Within MS0, Ta2Ni5(110) (space group Ibam, no. 72) (thickness t = 11.0 Å) is found to have an E_vac − E_F of 4.48 eV. The (100) surface of SrGaN (space group P4/nmm) (9.4 Å film) was studied in mBEEF (remark: doubtful: it includes the strain energy of another functional's geometry), where its surface energy σ equals 0.94 J/m2. Within EV93, the (101) surface of Ti5AlPb2 (space group I4/mcm) (11.6 Å film) is found to have a computed energy band gap of 0.00 eV. Ti6C2N (space group P4_2/mnm, no. 136) was studied in N12, where its formation energy equals -0.88 eV atom⁻¹.